Computed values

crystal	case	method	remark	result
Mo(HN(CH3)2)(N(CH3)2)(NH2) adsorbed on Mo/N-terminated β-Mo2N(001)	-	RPBE//rev-vdW-DF2	the same calculation in rev-vdW-DF2 missed its lab check	formation energy taking Mo(s), CH$_4$(g), NH$_3$(g) and H$_2$(g) as the reference states 3.87 eV
amorphous InGaZnO4 (cooled at 270 K/ps)	Ga atom (bonded to 4 O; 3.28 Å from the defect) at interstitial H (charge +1; as a hydroxyl; nearest metals Zn at 2.5 Å, In at 2.8 Å, In at 2.8 Å, Ga at 3.0 Å and In at 3.1 Å)	r2SCAN	not checked against measurements; a learned potential made the glass; without the cell's charged background, about 0.2 eV higher per unit of positive charge; with the core hole its sign may differ	initial-state Ga 1s core-level binding energy shift relative to the Ga average in the defect-free film 0.03 eV; initial-state chemical shift of the Ga 1s XPS binding energy from the same atom's defect-free value 0.12 eV